Relaxed structures from a DFT study of O on As's site near the interface of Al2O3 on As-terminated In0.5Ga0.5As(001)

They can include metastable forms and reference structures, such as a clean host or a free molecule. Learned potentials proposed many of the starting structures, and made any amorphous part.

A periodic cell (Al58As55Ga24H4In24O82, charge +1), relaxed in HSE06:
247
Lattice="11.849 0 0 0 11.7451 0 -0.5169 -0.4714 31.2563" pbc="T T T"
As 0.952 0.716 0.237
As 7.972 2.06 0.249
As 4.172 4.694 0.216
As 8.139 7.724 0.28
As 10.671 4.81 0.406
H 5.273 5.724 0.415
As 0.676 6.478 0.505
As 3.48 9.316 0.64
As 9.616 9.674 0.664
In 5.813 8.704 1.549
In -0.018 2.738 1.566
Ga 2.681 11.446 1.606
In 5.748 2.908 1.694
Ga 8.542 -0.013 1.756
Ga 2.643 5.697 1.901
Ga 9.028 5.908 1.868
In 11.712 8.586 1.896
As 4.143 1.268 3.034
As 10.121 1.364 3.113
As 7.418 4.379 3.128
As 4.213 7.174 3.18
As 7.272 10.143 3.212
As 1.437 4.096 3.303
As 1.422 10.109 3.309
As 10.162 7.255 3.525
Ga 8.743 2.803 4.592
Ga 2.878 2.702 4.675
In 5.736 5.689 4.68
Ga 2.835 8.614 4.681
In 5.679 11.607 4.661
In 11.619 11.598 4.669
In 11.743 5.618 4.785
Ga 8.67 8.724 4.771
As 1.457 1.266 6.135
As 7.367 1.312 6.067
As 4.198 4.185 6.169
As 10.091 4.189 6.205
As 1.472 7.164 6.178
As 7.305 7.185 6.164
As 4.164 10.09 6.19
As 10.077 10.15 6.2
In 5.809 2.722 7.599
Ga 2.806 5.679 7.603
Ga 8.706 5.726 7.595
In 11.689 8.637 7.623
Ga 2.789 11.559 7.633
Ga 8.713 11.623 7.597
In -0.068 2.759 7.654
In 5.734 8.601 7.692
As 4.207 1.281 9.084
As 10.117 1.306 9.061
As 7.352 4.234 9.068
As 10.078 7.164 9.089
As 1.435 10.098 9.118
As 7.361 10.123 9.065
As 1.542 4.243 9.163
As 4.137 7.071 9.16
Ga 8.754 2.784 10.479
In 11.635 5.633 10.532
Ga 8.674 8.636 10.538
In -0.118 -0.103 10.554
Ga 3.112 2.898 10.62
In 5.615 5.453 10.603
Ga 2.807 8.616 10.567
In 5.791 11.561 10.551
O 4.481 3.856 11.6
As 7.36 1.393 11.953
As 1.485 1.492 11.965
As 10.05 4.203 12.037
As 7.201 7.122 11.973
As 1.305 7.187 11.99
As 4.178 10.084 11.991
As 10.061 10.184 12
In 5.64 2.898 13.235
Ga 2.76 -0.126 13.292
Ga 8.616 5.708 13.392
Ga 8.742 -0.005 13.457
In 5.747 8.659 13.54
In 11.585 8.693 13.511
In -0.182 2.797 13.554
Ga 2.273 6.024 13.862
As 4.093 1.363 14.698
As 1.383 10.275 14.787
As 7.174 4.409 14.922
As 9.907 7.161 14.864
As 7.375 10.294 14.851
As 4.015 7.194 14.975
As 10.101 1.364 15.104
As 1.25 4.261 15.216
In 5.609 -0.105 16.288
Ga 8.733 8.817 16.297
Ga 2.811 8.956 16.295
Ga 2.782 2.569 16.414
Ga 8.593 2.93 16.373
In -0.121 -0.194 16.582
In 5.504 5.737 16.575
In 11.405 5.851 16.551
As 0.702 8.035 17.489
As 6.54 8.02 17.491
H 8.406 0.352 17.7
As 2.109 0.592 17.729
As 4.567 3.55 17.734
As 7.292 1.383 17.759
As 4.668 9.694 17.808
As 10.598 9.522 17.89
As 9.93 4.496 18.247
H 1.015 7.756 18.944
Al 3.007 3.967 19.436
O 9.593 -0.201 19.727
O 1.403 4.682 19.743
O 6.862 5.934 19.813
O -0.008 1.981 19.935
Al -0.171 3.767 19.858
Al 6.901 7.872 19.899
Al 1.567 1.069 20.044
Al 8.614 5.737 19.979
Al 7.457 1.766 20.209
O 6.934 9.646 20.174
O 4.527 0.357 20.314
O 8.762 7.511 20.389
Al 10.4 1.08 20.496
O 9.126 2.363 20.516
O 3.817 5.183 20.549
Al 8.336 10.694 20.504
O 2.756 2.487 20.558
O 6.071 2.797 20.711
Al 5.641 10.849 20.655
Al 4.477 1.96 20.784
Al 5.464 5.777 20.873
O 7.134 0.186 20.956
Al 2.129 5.855 21.04
O 5.44 7.544 21.077
O 1.127 -0.113 21.238
O 2.633 7.534 21.403
O 11.145 3.885 21.583
O 8.731 4.98 21.601
O 0.392 6.401 21.598
Al 9.835 8.264 21.656
O -0.311 8.901 21.833
O 9.136 9.896 21.862
Al 9.332 3.346 22.014
Al 4.134 8.34 22.016
O 4.741 10.054 22.028
O 10.506 0.774 22.271
Al 0.647 10.418 22.345
O 6.23 5.146 22.393
Al 1.081 7.869 22.383
O 4.383 2.678 22.496
Al 6.164 3.346 22.459
O 1.989 4.783 22.502
O 7.786 2.572 22.636
Al 0.186 5.003 22.631
Al 2.721 3.25 22.837
Al 7.915 5.912 22.925
O 9.27 7.183 22.978
O 1.931 9.416 23.016
Al 9.73 10.858 23.219
Al 11.414 1.868 23.337
O 1.245 2.448 23.328
Al 4.794 10.991 23.593
O 5.89 0.767 23.735
O 10.103 3.026 23.668
O 4.102 7.733 23.716
O 11.41 10.747 23.801
O 8.471 0.039 24.008
Al 7.472 1.497 24.008
O 3.544 0.525 24.132
O 1.235 7.319 24.082
O 7.086 7.069 24.226
O 6.108 3.166 24.305
O -0.397 5.184 24.322
O 8.309 4.869 24.387
O 6.133 10.034 24.383
Al 4.645 1.944 24.455
O 9.049 9.455 24.507
O 3.233 3.311 24.642
Al 8.807 7.732 24.617
Al 2.577 8.585 24.556
Al 5.39 7.191 24.784
Al 9.959 4.309 24.902
O 3.766 9.976 24.851
O -0.035 1.401 25.009
Al 7.717 10.466 24.963
Al 6.676 4.634 25.112
Al 1.516 2.381 25.236
O 5.113 5.488 25.27
Al 0.816 6.116 25.321
Al -0.131 -0.288 25.391
Al 3.026 -0.296 25.68
O 7.898 1.673 25.803
Al 3.603 4.626 25.833
O 2.469 5.902 25.942
O 9.584 6.995 25.948
O 1.356 10.742 25.93
Al 5.326 9.848 25.999
O 2.467 1.3 26.293
O 4.951 1.974 26.269
O 0.986 3.67 26.262
O 5.332 8.091 26.317
O 2.23 8.438 26.312
O 9.861 3.459 26.444
O 10.326 0.042 26.481
Al 9.53 1.669 26.597
O 7.123 10.245 26.598
Al 6.564 2.333 26.773
O 6.818 4.096 26.756
O 0.302 6.715 26.913
O 4.421 11.108 26.882
Al 10.588 7.554 27.251
O 11.153 9.252 27.27
Al 1.142 9.553 27.341
Al 3.507 2.034 27.548
O 3.52 3.854 27.463
Al 2.152 6.987 27.474
Al 1.115 3.648 27.994
Al 10.64 10.827 27.99
Al 5.214 7.611 28.05
O 3.84 6.52 28.247
Al 9.699 3.705 28.302
Al 7.706 10.009 28.261
O 9.385 1.929 28.364
O 6.911 2.019 28.434
Al 6.764 4.844 28.355
O 6.596 6.578 28.435
O 8.42 8.456 28.384
O 0.481 11.124 28.376
O 1.869 2.123 28.631
Al 4.765 11.213 28.646
O 11.359 4.096 28.687
O 1.691 5.281 28.715
O 1.792 8.448 28.654
O 9.063 11.109 28.72
O 8.471 4.908 28.762
O 10.35 6.748 28.836
O 4.719 9.151 28.783
O 4.469 1.332 28.903
Al 3.622 4.887 28.985
O 6.561 11.166 29.009
Al 8.45 6.852 29.105
Al 8.009 0.796 29.204
O 5.437 4.091 29.224
O 2.997 11.032 29.198
Al -0.079 5.723 29.349
Al 1.57 0.448 29.357
Al 3.076 9.269 29.586
Al 5.681 2.349 29.704
H 9.511 9.42 30.491

A periodic cell (Al58As55Ga24H4In24O82, net moment 1 μB), relaxed in HSE06:
247
Lattice="11.849 0 0 0 11.7451 0 -0.5169 -0.4714 31.2563" pbc="T T T"
As 0.956 0.724 0.234
As 7.961 2.062 0.237
As 4.167 4.688 0.205
As 8.137 7.726 0.277
As 10.668 4.808 0.401
H 5.27 5.717 0.404
As 0.674 6.477 0.501
As 3.479 9.322 0.636
As 9.617 9.673 0.659
In -0.02 2.739 1.572
In 5.807 8.704 1.557
Ga 2.678 11.449 1.61
In 5.744 2.909 1.697
Ga 8.539 -0.013 1.754
Ga 2.644 5.694 1.898
Ga 9.026 5.908 1.866
In 11.71 8.584 1.899
As 4.14 1.269 3.037
As 10.117 1.363 3.112
As 7.415 4.382 3.127
As 4.21 7.169 3.181
As 7.271 10.145 3.212
As 1.437 4.099 3.304
As 1.419 10.11 3.31
As 10.159 7.253 3.525
Ga 8.74 2.804 4.598
Ga 2.875 2.703 4.686
In 5.737 5.691 4.692
Ga 2.833 8.613 4.686
In 5.678 11.61 4.67
In 11.617 11.599 4.678
In 11.743 5.619 4.795
Ga 8.67 8.724 4.779
As 1.45 1.269 6.141
As 7.364 1.316 6.073
As 4.2 4.183 6.174
As 10.086 4.19 6.206
As 1.469 7.167 6.185
As 7.304 7.191 6.173
As 4.163 10.087 6.188
As 10.074 10.151 6.208
In 5.811 2.724 7.621
Ga 2.808 5.68 7.614
Ga 8.705 5.727 7.612
In 11.686 8.639 7.642
Ga 2.787 11.555 7.638
Ga 8.709 11.626 7.614
In -0.081 2.76 7.669
In 5.736 8.609 7.71
As 4.203 1.268 9.082
As 10.108 1.308 9.079
As 7.351 4.244 9.084
As 10.074 7.166 9.104
As 1.432 10.103 9.124
As 7.357 10.135 9.085
As 1.524 4.249 9.158
As 4.136 7.08 9.161
Ga 8.751 2.794 10.51
In -0.128 -0.11 10.576
Ga 3.087 2.889 10.603
In 5.602 5.463 10.623
In 11.665 5.676 10.568
Ga 2.78 8.601 10.587
Ga 8.677 8.648 10.564
In 5.787 11.573 10.586
O 4.476 3.833 11.541
As 7.336 1.426 11.989
As 1.485 1.481 11.969
As 10.074 4.21 12.05
As 7.2 7.13 11.985
As 1.363 7.163 12.042
As 4.182 10.067 12.004
As 10.073 10.173 12.035
Ga 2.773 -0.129 13.302
In 5.587 2.953 13.253
Ga 8.623 5.712 13.399
Ga 8.738 0.006 13.465
In -0.212 8.663 13.526
In -0.145 2.811 13.587
Ga 2.632 5.714 13.612
In 5.729 8.627 13.589
As 4.096 1.36 14.721
As 1.399 10.283 14.814
As 7.175 4.42 14.936
As 9.927 7.157 14.872
As 7.382 10.284 14.855
As 3.973 7.195 14.996
As 10.111 1.37 15.106
As 1.32 4.278 15.202
In 5.621 -0.111 16.291
Ga 8.751 8.817 16.305
Ga 2.824 8.953 16.329
Ga 2.754 2.576 16.416
Ga 8.616 2.954 16.365
In 11.458 5.83 16.523
In -0.112 -0.185 16.596
In 5.496 5.76 16.568
As 0.707 8.031 17.498
As 6.558 8.023 17.514
H 8.419 0.364 17.686
As 7.307 1.397 17.734
As 2.116 0.606 17.763
As 4.56 3.541 17.75
As 10.608 9.523 17.901
As 4.703 9.709 17.858
As 9.942 4.517 18.249
H 1.012 7.745 18.954
Al 2.999 3.971 19.442
O 9.576 -0.206 19.739
O 1.397 4.681 19.751
O 6.867 5.925 19.826
Al -0.182 3.768 19.855
Al 6.907 7.863 19.91
O -0.014 1.979 19.953
Al 8.622 5.731 19.978
Al 1.565 1.073 20.071
Al 7.456 1.764 20.17
O 6.933 9.628 20.202
O 4.484 0.373 20.324
O 8.764 7.505 20.401
Al 10.39 1.075 20.496
O 9.119 2.357 20.518
Al 8.313 10.695 20.513
O 3.813 5.182 20.56
Al 5.596 10.833 20.584
O 2.739 2.518 20.653
O 6.09 2.809 20.704
Al 4.492 1.982 20.766
O 7.095 0.188 20.911
Al 5.465 5.768 20.877
Al 2.123 5.855 21.044
O 5.438 7.532 21.086
O 1.119 -0.109 21.263
O 2.624 7.535 21.405
O 11.14 3.88 21.586
O 8.734 4.977 21.606
O 0.386 6.399 21.604
Al 9.826 8.269 21.661
O -0.319 8.901 21.842
O 9.128 9.902 21.871
Al 9.329 3.341 22.013
Al 4.131 8.337 22.008
O 4.723 10.053 22.004
O 10.493 0.764 22.274
O 6.235 5.143 22.402
Al 1.073 7.866 22.385
Al 0.638 10.415 22.356
O 4.412 2.673 22.497
Al 6.178 3.342 22.457
O 1.986 4.777 22.5
O 7.792 2.567 22.647
Al 0.187 4.995 22.629
Al 2.712 3.213 22.734
Al 7.918 5.91 22.923
O 9.264 7.185 22.985
O 1.92 9.412 23.023
Al 9.729 10.873 23.215
Al 11.414 1.863 23.327
O 1.24 2.44 23.299
Al 4.791 10.991 23.568
O 5.89 0.76 23.746
O 10.103 3.018 23.669
O 4.096 7.734 23.712
O 11.403 10.747 23.81
O 8.465 0.038 24.012
Al 7.467 1.498 24.016
O 3.538 0.524 24.113
O 1.232 7.313 24.084
O 7.081 7.057 24.237
O 6.116 3.163 24.31
O -0.401 5.181 24.319
Al 4.636 1.95 24.432
O 8.314 4.868 24.386
O 6.124 10.021 24.364
O 9.042 9.451 24.514
O 3.222 3.303 24.609
Al 8.801 7.73 24.623
Al 2.574 8.582 24.553
Al 5.381 7.188 24.779
O 3.761 9.978 24.841
Al 9.959 4.302 24.896
Al 7.705 10.459 24.949
O -0.022 1.406 24.998
Al 6.674 4.644 25.099
Al 1.533 2.393 25.201
O 5.103 5.483 25.259
Al 0.817 6.104 25.317
Al -0.126 -0.276 25.39
Al 3.023 -0.29 25.664
O 7.897 1.675 25.807
Al 3.591 4.615 25.805
O 2.472 5.904 25.937
O 1.356 10.745 25.93
O 9.578 6.996 25.955
Al 5.315 9.849 25.982
O 0.994 3.679 26.238
O 2.464 1.305 26.276
O 4.942 1.981 26.256
O 5.323 8.092 26.31
O 2.23 8.441 26.31
O 9.862 3.459 26.443
O 10.333 0.055 26.481
Al 9.525 1.674 26.599
O 7.109 10.245 26.585
O 6.816 4.107 26.747
Al 6.555 2.344 26.758
O 0.302 6.714 26.907
O 4.416 11.111 26.87
Al 10.592 7.555 27.247
O 11.152 9.254 27.268
Al 1.143 9.557 27.337
O 3.511 3.856 27.448
Al 3.503 2.036 27.531
Al 2.151 6.987 27.469
Al 1.117 3.655 27.972
Al 5.21 7.617 28.044
Al 10.638 10.83 27.985
O 3.838 6.525 28.246
Al 7.698 10.016 28.247
Al 9.698 3.71 28.3
Al 6.762 4.851 28.345
O 9.38 1.936 28.366
O 6.904 2.029 28.422
O 6.594 6.585 28.43
O 8.412 8.465 28.382
O 0.477 11.127 28.375
O 1.863 2.127 28.615
Al 4.759 11.218 28.633
O 11.362 4.101 28.672
O 1.69 5.287 28.704
O 1.79 8.45 28.651
O 9.055 11.116 28.705
O 8.469 4.915 28.756
O 10.35 6.753 28.834
O 4.715 9.157 28.777
O 4.462 1.337 28.891
Al 3.621 4.888 28.971
O 6.555 11.173 28.996
Al 8.448 6.86 29.101
Al 8 0.804 29.194
O 5.431 4.098 29.21
O 2.993 11.036 29.188
Al 1.568 0.455 29.349
Al -0.079 5.724 29.344
Al 3.074 9.274 29.582
Al 5.674 2.355 29.694
H 9.518 9.414 30.486

A periodic cell (Al58As55Ga24H4In24O82, charge -1), relaxed in HSE06:
247
Lattice="11.849 0 0 0 11.7451 0 -0.5169 -0.4714 31.2563" pbc="T T T"
As 0.953 0.735 0.236
As 7.952 2.074 0.236
As 4.163 4.709 0.21
As 8.13 7.734 0.285
As 10.665 4.815 0.407
H 5.278 5.724 0.408
As 0.668 6.489 0.513
As 3.471 9.33 0.637
As 9.607 9.682 0.675
In 11.82 2.745 1.592
In 5.788 8.712 1.592
Ga 2.667 11.454 1.626
In 5.719 2.909 1.716
Ga 8.531 -0.005 1.777
Ga 2.641 5.716 1.918
Ga 9.019 5.912 1.878
In 11.696 8.59 1.929
As 4.127 1.262 3.064
As 10.097 1.377 3.135
As 7.383 4.397 3.128
As 4.191 7.194 3.22
As 7.255 10.161 3.235
As 1.437 4.109 3.315
As 1.409 10.12 3.331
As 10.149 7.25 3.547
Ga 8.687 2.814 4.614
Ga 2.864 2.713 4.716
In 5.711 5.696 4.724
In 5.658 11.605 4.727
In 11.605 11.607 4.704
In 11.752 5.627 4.827
Ga 2.822 8.652 4.752
Ga 8.651 8.724 4.802
As 7.306 1.352 6.121
As 1.447 1.272 6.163
As 4.181 4.186 6.212
As 10.035 4.211 6.18
As 1.488 7.166 6.228
As 7.266 7.209 6.193
As 10.052 10.16 6.219
As 4.152 10.114 6.287
In 11.677 2.743 7.615
Ga 8.657 5.728 7.627
In 11.686 8.65 7.648
Ga 8.656 11.624 7.62
In 5.761 2.757 7.731
Ga 2.835 5.694 7.703
Ga 2.801 -0.101 7.754
In 5.691 8.554 7.809
As 10.089 1.274 9.066
As 1.334 4.294 9.079
As 7.343 4.277 9.141
As 10.005 7.228 9.073
As 1.459 10.079 9.133
As 7.289 10.18 9.106
As 4.084 1.46 9.287
As 4.235 6.935 9.327
Ga 8.743 2.767 10.504
In 11.55 5.73 10.539
In 11.671 11.556 10.547
In 5.737 -0.095 10.629
Ga 2.815 8.544 10.584
Ga 8.654 8.71 10.57
Ga 2.593 3.045 10.793
In 5.702 5.279 11.021
As 1.315 1.357 12.024
As 7.377 1.409 12.032
O 3.266 4.251 12.049
As 1.311 7.16 11.995
As 7.289 7.193 11.982
As 4.186 10.053 12.008
As 10.073 10.15 12.041
As 10.058 4.198 12.056
In 5.771 3.228 13.142
Ga 2.83 -0.094 13.306
Ga 2.542 5.447 13.277
Ga 8.661 5.742 13.416
Ga 8.751 -0.032 13.472
In -0.182 8.672 13.51
In 11.619 2.756 13.626
In 5.747 8.587 13.575
As 4.226 1.472 14.594
As 3.977 6.958 14.774
As 1.466 10.256 14.786
As 9.992 7.156 14.878
As 7.403 10.244 14.859
As 7.321 4.407 15.029
As 1.345 4.215 15.136
As 10.105 1.295 15.169
Ga 2.883 8.768 16.138
In 5.597 -0.121 16.199
Ga 2.817 2.53 16.34
Ga 8.785 8.784 16.306
Ga 8.666 2.908 16.437
In 5.529 5.721 16.507
In 11.522 5.785 16.48
In -0.041 -0.249 16.593
As 0.774 7.97 17.453
As 6.551 7.992 17.467
H 8.378 0.294 17.705
As 2.174 0.59 17.746
As 7.283 1.346 17.739
As 4.66 9.644 17.712
As 4.563 3.523 17.75
As 10.678 9.46 17.901
As 9.983 4.513 18.244
H 1.129 7.69 18.901
Al 3.008 3.977 19.422
O 9.609 -0.218 19.723
O 1.411 4.683 19.753
O 6.885 5.929 19.814
O 0.004 1.975 19.942
Al -0.165 3.766 19.85
Al 6.905 7.87 19.866
Al 1.58 1.065 20.044
Al 8.642 5.738 19.958
Al 7.475 1.754 20.154
O 6.933 9.646 20.162
O 4.536 0.38 20.313
O 8.771 7.515 20.384
Al 10.409 1.07 20.481
O 9.136 2.348 20.515
Al 8.337 10.689 20.488
O 3.828 5.185 20.552
Al 5.645 10.86 20.63
Al 4.516 2.004 20.712
O 2.747 2.52 20.661
O 6.125 2.814 20.694
O 7.144 0.188 20.947
Al 5.482 5.772 20.859
Al 2.14 5.857 21.038
O 5.451 7.539 21.069
O 1.135 -0.111 21.248
O 2.639 7.538 21.405
O 11.16 3.869 21.588
O 8.754 4.979 21.591
O 0.4 6.399 21.602
Al 9.837 8.27 21.643
O -0.308 8.902 21.837
O 9.134 9.9 21.859
Al 9.343 3.341 22.003
Al 4.148 8.34 21.999
O 4.746 10.059 22.01
O 10.51 0.759 22.264
Al 0.648 10.418 22.344
Al 6.192 3.344 22.445
O 6.251 5.148 22.389
Al 1.085 7.869 22.378
O 4.435 2.673 22.475
O 2.003 4.774 22.492
Al 0.206 4.992 22.622
O 7.809 2.577 22.65
Al 2.724 3.197 22.682
Al 7.932 5.91 22.906
O 9.271 7.189 22.972
O 1.93 9.419 23.018
Al 9.738 10.878 23.2
Al 11.43 1.866 23.311
O 1.257 2.438 23.283
Al 4.802 10.997 23.575
O 5.902 0.764 23.749
O 10.116 3.015 23.663
O 4.111 7.743 23.707
O 11.411 10.747 23.803
O 8.479 0.042 24.01
Al 7.48 1.503 24.011
O 3.549 0.53 24.109
O 1.246 7.318 24.077
O 7.09 7.056 24.233
O 6.125 3.172 24.302
O -0.39 5.183 24.31
Al 4.645 1.962 24.421
O 8.329 4.873 24.376
O 6.136 10.025 24.367
Al 2.584 8.588 24.547
O 9.049 9.453 24.504
O 3.234 3.304 24.594
Al 8.809 7.731 24.612
Al 5.391 7.192 24.776
O 3.771 9.984 24.84
Al 9.972 4.3 24.886
Al 7.718 10.464 24.948
O -0.004 1.41 24.982
Al 6.685 4.652 25.089
Al 1.552 2.401 25.183
O 5.111 5.488 25.253
Al 0.829 6.107 25.308
Al -0.116 -0.269 25.38
Al 3.032 -0.283 25.662
O 7.904 1.681 25.803
Al 3.598 4.616 25.793
O 2.482 5.909 25.931
O 9.585 7.005 25.95
O 1.364 10.752 25.926
Al 5.326 9.854 25.984
O 4.949 1.992 26.249
O 1.005 3.684 26.226
O 2.473 1.313 26.27
O 5.332 8.097 26.308
O 2.239 8.447 26.304
O 9.871 3.465 26.438
O 10.346 0.065 26.476
Al 9.53 1.68 26.598
O 7.122 10.25 26.585
O 6.827 4.116 26.739
Al 6.561 2.353 26.753
O 0.31 6.723 26.891
O 4.426 11.119 26.867
Al 10.602 7.558 27.241
O 11.158 9.26 27.266
Al 1.15 9.564 27.333
O 3.513 3.865 27.443
Al 3.509 2.045 27.526
Al 2.155 6.992 27.464
Al 1.124 3.663 27.962
Al 5.214 7.622 28.044
Al 10.646 10.838 27.982
O 3.841 6.531 28.242
Al 7.706 10.023 28.249
Al 9.704 3.717 28.298
Al 6.767 4.858 28.34
O 9.385 1.944 28.363
O 6.908 2.034 28.415
O 6.597 6.591 28.428
O 8.416 8.471 28.388
O 0.485 11.134 28.372
O 1.867 2.134 28.608
O 1.797 8.458 28.645
Al 4.764 11.226 28.632
O 11.368 4.104 28.667
O 1.691 5.296 28.698
O 9.062 11.125 28.7
O 8.474 4.921 28.752
O 10.358 6.757 28.829
O 4.718 9.163 28.773
O 4.468 1.345 28.885
Al 3.625 4.896 28.971
O 6.559 11.178 28.994
Al 8.453 6.868 29.111
Al 8.004 0.812 29.198
O 5.435 4.103 29.203
O 2.998 11.045 29.186
Al 1.571 0.463 29.354
Al -0.079 5.723 29.36
Al 3.077 9.281 29.584
Al 5.681 2.361 29.694
H 9.512 9.431 30.505

A periodic cell (Al58As55Ga24H4In24O82, charge -1), relaxed in HSE06:
247
Lattice="11.849 0 0 0 11.7451 0 -0.5169 -0.4714 31.2563" pbc="T T T"
As 0.958 0.717 0.222
As 7.956 2.059 0.234
As 4.162 4.671 0.189
As 8.135 7.716 0.266
As 10.666 4.789 0.389
H 5.264 5.698 0.396
As 0.671 6.461 0.496
As 3.48 9.311 0.628
As 9.615 9.662 0.65
In -0.025 2.723 1.571
In 5.803 8.689 1.56
Ga 2.672 11.435 1.606
In 5.736 2.897 1.702
Ga 8.539 -0.027 1.752
Ga 2.643 5.67 1.892
Ga 9.021 5.892 1.854
In 11.702 8.566 1.899
As 4.132 1.252 3.033
As 10.115 1.344 3.108
As 7.408 4.373 3.121
As 4.212 7.142 3.173
As 7.273 10.128 3.208
As 1.438 4.077 3.299
As 1.411 10.096 3.301
As 10.151 7.232 3.518
Ga 8.729 2.784 4.591
Ga 2.865 2.677 4.698
In 5.742 5.683 4.709
Ga 2.829 8.589 4.67
In 5.679 11.597 4.666
In 11.608 11.576 4.685
In 11.743 5.6 4.786
Ga 8.669 8.704 4.788
As 7.369 1.291 6.067
As 1.438 1.237 6.151
As 4.198 4.162 6.17
As 10.079 4.171 6.179
As 1.457 7.16 6.168
As 7.311 7.183 6.195
As 4.164 10.056 6.159
As 10.069 10.13 6.219
In 5.809 2.695 7.621
Ga 2.796 5.67 7.594
Ga 8.728 5.703 7.623
Ga 2.783 11.49 7.63
Ga 8.702 11.6 7.64
In 11.718 2.725 7.663
In 5.742 8.628 7.724
In 11.681 8.616 7.665
As 4.215 1.183 9.034
As 10.083 1.284 9.111
As 1.468 4.242 9.096
As 7.394 4.194 9.057
As 4.127 7.085 9.122
As 10.088 7.14 9.137
As 7.342 10.148 9.133
As 1.437 10.058 9.15
Ga 3.046 2.841 10.43
In 5.625 5.45 10.503
In -0.131 -0.138 10.591
Ga 8.692 2.724 10.593
In -0.147 5.671 10.629
Ga 2.785 8.542 10.636
Ga 8.676 8.634 10.589
In 5.83 -0.1 10.682
O 4.453 3.801 11.23
As 1.496 1.481 11.937
As 7.176 7.095 11.979
As 4.19 10.062 12.006
As 10.068 4.194 12.06
As 1.515 7.007 12.145
As 10.087 10.141 12.062
As 7.171 1.605 12.161
Ga 2.781 -0.123 13.304
Ga 8.679 0.058 13.414
In 4.993 3.49 13.37
Ga 8.599 5.684 13.418
In -0.138 8.588 13.513
In -0.118 2.818 13.588
In 5.709 8.597 13.604
Ga 2.936 5.479 13.725
As 4.106 1.362 14.72
As 1.401 10.278 14.814
As 7.4 10.265 14.824
As 9.938 7.142 14.859
As 7.153 4.398 14.957
As 10.117 1.359 15.08
As 3.971 7.216 15.086
As 1.343 4.24 15.258
In 5.657 -0.112 16.252
Ga 8.62 2.949 16.325
Ga 8.772 8.815 16.289
Ga 2.741 2.49 16.448
Ga 2.824 8.983 16.37
In 11.471 5.82 16.514
In -0.123 -0.192 16.586
In 5.558 5.779 16.608
As 0.705 8.034 17.509
As 6.582 8.056 17.538
H 8.442 0.361 17.687
As 7.332 1.395 17.714
As 2.106 0.54 17.808
As 4.554 3.514 17.779
As 10.606 9.518 17.902
As 4.729 9.752 17.883
As 9.953 4.526 18.257
H 0.997 7.735 18.967
Al 2.993 3.987 19.439
O 9.576 -0.201 19.751
O 1.396 4.696 19.759
O 6.88 5.933 19.837
Al -0.184 3.778 19.857
Al 6.918 7.872 19.921
O -0.01 1.987 19.965
Al 8.638 5.739 19.978
Al 1.565 1.072 20.093
Al 7.466 1.77 20.141
O 6.935 9.629 20.235
O 4.472 0.402 20.337
O 8.772 7.511 20.415
Al 10.392 1.082 20.496
O 9.123 2.362 20.521
Al 8.305 10.705 20.521
Al 5.575 10.84 20.543
O 3.814 5.193 20.565
Al 4.508 2.029 20.71
O 2.724 2.541 20.688
O 6.122 2.832 20.694
O 7.084 0.202 20.886
Al 5.473 5.77 20.877
Al 2.125 5.866 21.048
O 5.442 7.532 21.093
O 1.114 -0.092 21.3
O 2.623 7.546 21.409
O 11.147 3.878 21.597
O 8.745 4.983 21.611
O 0.386 6.406 21.612
Al 9.827 8.282 21.668
O -0.318 8.908 21.853
O 9.13 9.915 21.88
Al 9.333 3.345 22.015
Al 4.136 8.345 22.002
O 4.712 10.062 21.989
O 10.489 0.771 22.28
Al 6.19 3.346 22.449
O 6.245 5.15 22.407
Al 1.073 7.871 22.392
Al 0.636 10.418 22.371
O 4.432 2.689 22.477
O 1.992 4.783 22.501
Al 0.195 4.998 22.631
O 7.802 2.575 22.657
Al 2.715 3.203 22.671
Al 7.927 5.916 22.92
O 9.269 7.194 22.992
O 1.916 9.416 23.035
Al 9.734 10.899 23.21
Al 11.422 1.875 23.318
O 1.247 2.45 23.286
Al 4.792 11.002 23.548
O 5.892 0.765 23.749
O 10.107 3.02 23.674
O 4.099 7.742 23.71
O 11.4 10.754 23.82
O 8.463 0.045 24.015
Al 7.467 1.507 24.018
O 3.538 0.534 24.1
O 1.238 7.312 24.089
O 7.085 7.061 24.243
O 6.122 3.168 24.309
O -0.399 5.185 24.32
Al 4.636 1.964 24.415
O 8.322 4.876 24.387
O 6.122 10.023 24.351
O 9.042 9.455 24.523
O 3.229 3.307 24.594
Al 8.803 7.735 24.628
Al 2.579 8.586 24.551
Al 5.384 7.194 24.774
O 3.763 9.989 24.833
Al 9.963 4.306 24.895
Al 7.701 10.461 24.939
O -0.008 1.42 24.989
Al 6.677 4.653 25.089
Al 1.55 2.41 25.178
O 5.106 5.49 25.253
Al 0.827 6.095 25.318
Al -0.118 -0.257 25.39
Al 3.026 -0.278 25.652
O 7.9 1.682 25.81
Al 3.595 4.617 25.79
O 2.486 5.916 25.936
O 1.361 10.757 25.929
O 9.581 7 25.96
Al 5.311 9.858 25.968
O 4.943 1.988 26.248
O 1.007 3.699 26.22
O 2.466 1.317 26.265
O 5.32 8.101 26.304
O 2.236 8.452 26.309
O 9.866 3.467 26.445
O 10.343 0.071 26.482
Al 9.525 1.684 26.601
O 7.103 10.254 26.576
O 6.819 4.116 26.739
Al 6.554 2.355 26.752
O 0.311 6.718 26.904
O 4.415 11.12 26.863
Al 10.603 7.559 27.242
O 11.156 9.26 27.266
Al 1.148 9.568 27.333
O 3.513 3.863 27.439
Al 3.508 2.043 27.518
Al 2.159 6.998 27.463
Al 1.125 3.663 27.958
Al 5.213 7.626 28.037
Al 10.64 10.838 27.98
O 3.841 6.535 28.246
Al 7.696 10.026 28.237
Al 9.702 3.718 28.303
Al 6.765 4.859 28.336
O 9.38 1.945 28.368
O 6.902 2.037 28.416
O 6.596 6.593 28.417
O 8.407 8.475 28.38
O 0.48 11.134 28.369
O 1.863 2.133 28.603
O 1.792 8.459 28.647
Al 4.76 11.226 28.624
O 11.369 4.108 28.66
O 8.472 4.924 28.748
O 1.697 5.292 28.697
O 9.055 11.124 28.695
O 10.355 6.762 28.829
O 4.718 9.165 28.771
O 4.462 1.345 28.883
Al 3.624 4.894 28.963
O 6.555 11.182 28.988
Al 8.45 6.869 29.094
Al 7.997 0.812 29.19
O 5.434 4.107 29.201
O 2.996 11.042 29.184
Al 1.571 0.462 29.344
Al -0.072 5.73 29.337
Al 3.078 9.279 29.58
Al 5.672 2.364 29.69
H 9.519 9.403 30.478
